DFT results

At the r2SCAN level, Ti4Rh3Cu4 in Immm shows a bulk modulus of 181 GPa. According to r²SCAN+rVV10, HgSbAs in R3m has a bulk modulus of 19 GPa. At the r2SCAN level, pyrite-type OsSe₂ shows a bulk modulus of 172 GPa. At the r²SCAN+U+rVV10 level, Br₂FIMn₂ in P3m1 shows a bulk modulus of 31 GPa. At the r2SCAN level, SrMg2Zn2 in I4/mmm shows a bulk modulus of 40 GPa. At the r²SCAN+rVV10 level, CeP₄Sr₂Th in P2/m shows a bulk modulus of 70 GPa. According to r²SCAN+U, CrFe₂O₄ in P4₁ has a bulk modulus of 196 GPa. According to r2SCAN, Al₃RhSc₂ in P6₃/mmc has a bulk modulus of 119 GPa.